Calculated properties

Formula; Symmetry; Case; Theory; Lattice parameter along the a axis [angstrom]; Unit-cell parameter c [angstrom]; Average nearest-neighbor distance at the 6-coordinate dopant site [angstrom]; Relative change in volume per atom [%]
Al2 In1 N5 Sc2; R3m; Pb dopant on an In site, 1 in 4; GGA-PBEsol; 3.083; 37.94; 2.316; 0.983